Simulation summary

vdW-DF-cx run on Td-tungsten(IV) telluride finished: average DOS within approximately ±0.4 eV of the Fermi level = 0.297 states/eV per atom
optB88-vdW run on hexagonal MoMnHgAl9 (P-6m2) finished: average DOS within approximately ±0.4 eV of the Fermi level = 0.603 states/eV per atom
r²SCAN run on trigonal SnSi2CGe2 (P3m1), at 5 GPa finished: average DOS within approximately ±0.4 eV of the Fermi level = 0.104 states/eV per atom
rev-vdW-DF2 run on tetragonal NiSbO3 (P4mm) finished: average DOS within approximately ±0.4 eV of the Fermi level = 0.392 states/eV per atom
LDA run on monoclinic Co3Ni2Si10 (C2/m), sheared by +4.5% between the [100] and [010] axes finished: average DOS within approximately ±0.4 eV of the Fermi level = 0.205 states/eV per atom, strain energy E_s = 4.401 meV atom⁻¹, shear stress τ = 2.654 GPa
PBE run on La2NiIn5Ga5 (I-4m2), +0.8% biaxial strain in the (001) plane finished: average DOS within approximately ±0.4 eV of the Fermi level = 0.385 states/eV per atom, strain energy E_s = 0.958 meV atom⁻¹, average of the two in-plane principal stresses (tension taken as positive) = 0.768 GPa
PBE+D3(BJ) run on Sb (Pm-3m) finished: average DOS within approximately ±0.4 eV of the Fermi level = 0.485 states/eV per atom
WC run on VTaO4 (I-4m2), spins ferromagnetic finished: average DOS within approximately ±0.4 eV of the Fermi level = 0.460 states/eV per atom, spin polarisation of the electronic states near the Fermi level = 89.92 %, largest local spin magnetic moment μ_spin = 1.618 Bohr magnetons
r²SCAN run on Mo5B2Si (T2), biaxial ε_∥ = -1.2%, (001) plane finished: average DOS within approximately ±0.4 eV of the Fermi level = 0.573 states/eV per atom, strain energy E_s = 5.482 meV atom⁻¹, average of the two in-plane principal stresses (tension taken as positive) = -6.028 GPa
AM05 run on orthorhombic TaCuAl (Amm2), at 6 GPa finished: average DOS within approximately ±0.4 eV of the Fermi level = 0.561 states/eV per atom
optB88-vdW run on orthorhombic Hf2Ni3Si4 (Cmce), biaxial ε_∥ = +1%, (001) plane finished: average DOS within approximately ±0.4 eV of the Fermi level = 0.417 states/eV per atom, strain energy E_s = 2.672 meV atom⁻¹, average of the two in-plane principal stresses (tension taken as positive) = 2.907 GPa
vdW-DF run on orthorhombic TiTaO4 (Pmn2_1), fixed TiVO4 cell (remark: doubtful) finished: average DOS within approximately ±0.4 eV of the Fermi level = 0.424 states/eV per atom, spin polarisation of the electronic states near the Fermi level = 32.72 %
PBE run on hexagonal VTaSe4 (P-6m2), ferromagnetic order finished: average DOS within approximately ±0.4 eV of the Fermi level = 0.529 states/eV per atom, spin polarisation of the electronic states near the Fermi level = -11.89 %, largest local spin magnetic moment μ_spin = 0.889 Bohr magnetons
PBE run on hexagonal Ti6AlSiC4 (P-6m2), -3% axial strain in the [11-20] direction finished: average DOS within approximately ±0.4 eV of the Fermi level = 0.329 states/eV per atom, strain energy E_s = 12.10 meV atom⁻¹, uniaxial normal stress (compression negative) = -10.42 GPa
PBEsol run on orthorhombic HfZr2NbO8 (Pmm2), under uniaxial strain of +3% in the [100] direction, other dimensions fixed (remark: doubtful) finished: average DOS within approximately ±0.4 eV of the Fermi level = 0.253 states/eV per atom
GFN1-xTB (tight binding) run on trigonal PbSi5C3Ge3 (P3m1) finished: average DOS within approximately ±0.4 eV of the Fermi level = 0.111 states/eV per atom
PBE run on monoclinic Hf2TaNbC4 (P2/m) finished: average DOS within approximately ±0.4 eV of the Fermi level = 0.295 states/eV per atom
PBEsol run on hexagonal CeYCo6B4 (P6/mmm), biaxial ε_∥ = -1.5%, (0001) plane finished: average DOS within approximately ±0.4 eV of the Fermi level = 0.565 states/eV per atom, average of the two in-plane principal stresses (tension taken as positive) = -5.612 GPa
PBE+SOC run on cubic MoSTe (F-43m) finished: average DOS within approximately ±0.4 eV of the Fermi level = 0.670 states/eV per atom
LDA run on trigonal SnPd4Te5Se5 (P3m1) finished: average DOS within approximately ±0.4 eV of the Fermi level = 0.488 states/eV per atom
PBEsol run on orthorhombic HfNbO4 (Pmmn), at 8 GPa (remark: doubtful) finished: average DOS within approximately ±0.4 eV of the Fermi level = 0.522 states/eV per atom
SCAN run on tetragonal NaNb4O5F (P4/mmm), biaxial ε_∥ = +1%, (001) plane finished: average DOS within approximately ±0.4 eV of the Fermi level = 0.199 states/eV per atom
PBE run on orthorhombic GeScInTe4 (Cccm) (remark: doubtful: the average over energy may be far from the value at the Fermi level itself, and can even change the other way) finished: average DOS within approximately ±0.4 eV of the Fermi level = 0.473 states/eV per atom
PBEsol run on orthorhombic MnFeNi2 (Cmmm), biaxial ε_∥ = +2.4%, (100) plane finished: average DOS within approximately ±0.4 eV of the Fermi level = 1.050 states/eV per atom, largest local spin magnetic moment μ_spin = 2.915 Bohr magnetons, strain energy E_s = 15.64 meV atom⁻¹, average of the two in-plane principal stresses (tension taken as positive) = 9.290 GPa